{"formula": "Nd3AlO6", "sg": "Cmc21, No. 36", "xc": "DFT (r2SCAN)", "hydrostatic piezoelectric charge coefficient [pC/N]": 1.5, "lowest eigenvalue of the piezoelectric strain tensor d_3jk (field along polar axis 3) [pC/N]": -0.81, "largest shear component of the piezoelectric tensor dij [pC/N]": 6.2, "maximum thickness-shear electromechanical coupling coefficient k² [%]": 1.4}